{"compound": "rhombohedral N₃TaW₂", "space_group": "R32", "method": "PBEsol", "remark": "without LO-TO splitting", "highest phonon wavenumber at q = 0 (without LO–TO splitting) [1/cm]": 559}
{"compound": "monoclinic Ca₂GaIn₃Te₈", "space_group": "Pm", "system": "(010) plane strained biaxially by +3.6%, remaining dimensions unchanged", "method": "PET-OMat-S (machine-learned potential)", "remark": "without LO-TO splitting", "highest phonon wavenumber at q = 0 (without LO–TO splitting) [1/cm]": 195}
{"compound": "tetragonal B₂Hf₂W", "space_group": "P4/mbm", "method": "PBEsol", "remark": "without LO-TO splitting", "highest phonon wavenumber at q = 0 (without LO–TO splitting) [1/cm]": 606}
{"compound": "monoclinic AlCsSe₃", "space_group": "Cc", "method": "PET-OMAD-S (machine-learned potential)", "remark": "without LO-TO splitting", "highest phonon wavenumber at q = 0 (without LO–TO splitting) [1/cm]": 392}